* CdZnO2 (#26), +0.75% (010) biaxial strain: DFT-PBEsol energy relative to the unstrained structure 0.509 meV per atom, avg. in-plane stress (+ = tension) 0.880 GPa
* InGaPAs (#156), +2% (0001) biaxial strain: SevenNet-l3i5 (machine-learned potential) energy relative to the unstrained structure 6.979 meV per atom, avg. in-plane stress (+ = tension) 2.163 GPa
* Sc2InN3 (#164), ε_[0001] = +2%, uniaxial: CHGNet 0.3.0+D3(BJ) (machine-learned potential) energy relative to the unstrained structure 2.110 meV per atom, uniaxial stress (+ tensile, − compressive) 2.931 GPa
* La3Al3N2O6 (#8), ε_[001] = -1.2%, uniaxial: PET-OMat-S (machine-learned potential) energy relative to the unstrained structure 1.024 meV per atom, uniaxial stress (+ tensile, − compressive) -1.834 GPa
* GaAl3P3As (#160), ε_[0001] = +1%, uniaxial: GFN1-xTB (tight binding) energy relative to the unstrained structure 0.787 meV per atom, uniaxial stress (+ tensile, − compressive) 1.144 GPa
* GeBi2S2Te2, sheet, +1% biaxial strain in its plane: DFT-PBEsol energy relative to the unstrained structure 1.575 meV per atom, mean in-plane 2D stress (positive = tensile) 1.191 N/m
* BaSrHf2O6 (#123), ε_[110] = +2%, uniaxial: PET-OMat-S (machine-learned potential) (remark: doubtful: the cells may differ in a second way, such as a distortion that only some of them made, so their differences needn't come from the stated change) energy relative to the unstrained structure 3.955 meV per atom, uniaxial stress (+ tensile, − compressive) 4.959 GPa
* Hf2Zr3Ti3N8 (P2/m), -4.5% biaxial strain in the (001) plane: SevenNet-l3i5 (machine-learned potential) energy relative to the unstrained structure 89.37 meV per atom, avg. in-plane stress (+ = tension) -32.75 GPa
* ScAl2N3 (#156), -1% (0001) biaxial strain: revTPSS energy relative to the unstrained structure 3.011 meV per atom, avg. in-plane stress (+ = tension) -3.790 GPa
* AuTe2Cl (#63), ε_[100] = +0.5%, uniaxial: DFT-PBE energy relative to the unstrained structure 0.178 meV per atom, uniaxial stress (+ tensile, − compressive) 0.395 GPa
* CdInAlO4 (R3m), +2% uniaxial strain along [11-20]: SevenNet-0+D3(BJ) (machine-learned potential) energy relative to the unstrained structure 1.676 meV per atom, uniaxial stress (+ tensile, − compressive) 2.133 GPa
* TiSiO4 (P2), +1.6% uniaxial strain along [010], other dimensions held: SevenNet-l3i5+D3(BJ) (machine-learned potential) energy relative to the unstrained structure 0.495 meV per atom, uniaxial stress (+ tensile, − compressive) 0.640 GPa
* ZnGeSi2N4 (#82), ε_[001] = -1%, uniaxial: DFT-PBEsol energy relative to the unstrained structure 0.377 meV per atom, uniaxial stress (+ tensile, − compressive) -0.937 GPa
* SiC (#187), +1.2% (0001) biaxial strain: rev-vdW-DF2 energy relative to the unstrained structure 8.246 meV per atom, avg. in-plane stress (+ = tension) 7.813 GPa
* GaP, +1.6% (001) biaxial strain: GFN1-xTB (tight binding) energy relative to the unstrained structure 3.671 meV per atom, avg. in-plane stress (+ = tension) 1.610 GPa
* MgTiO3 (#12), +1.5% (001) biaxial strain: DFT-PBEsol energy relative to the unstrained structure 3.924 meV per atom, avg. in-plane stress (+ = tension) 3.896 GPa
* TiGeSiO6 (#3), -1% (001) biaxial strain: MACE-MPA-0 (machine-learned potential) energy relative to the unstrained structure 1.351 meV per atom, avg. in-plane stress (+ = tension) -1.277 GPa
* CoGe (#166), +0.5% (11-20) biaxial strain: PET-OMat-S (machine-learned potential) energy relative to the unstrained structure 0.401 meV per atom, avg. in-plane stress (+ = tension) 1.002 GPa
* NbW2MoS8 (#156), +1.6% (0001) biaxial strain: PBE+D3(BJ) energy relative to the unstrained structure 7.370 meV per atom, avg. in-plane stress (+ = tension) 4.271 GPa
* magnesite (MgCO3) (R-3c), +2% biaxial strain in the (0001) plane: PET-MAD-S 1.6 (machine-learned potential) energy relative to the unstrained structure 6.415 meV per atom, avg. in-plane stress (+ = tension) 5.374 GPa
* ZrTaNbN3 (#44), -1.2% (001) biaxial strain: PET-OMAD-S (machine-learned potential) energy relative to the unstrained structure 4.781 meV per atom, avg. in-plane stress (+ = tension) -5.959 GPa
* GaAlO3 (#4), under uniaxial strain of +1.5% in the [100] direction, other dimensions fixed: DFT-PBEsol energy relative to the unstrained structure 0.857 meV per atom, uniaxial stress (+ tensile, − compressive) 1.656 GPa
* KTaO3 (Pm-3m), +1.5% uniaxial strain along [110]: DFT-PBEsol energy relative to the unstrained structure 2.365 meV per atom, uniaxial stress (+ tensile, − compressive) 4.199 GPa
* α-MoSi2 (#139), +1.5% (110) biaxial strain: MACE-MPA-0 (machine-learned potential) energy relative to the unstrained structure 10.44 meV per atom, avg. in-plane stress (+ = tension) 7.973 GPa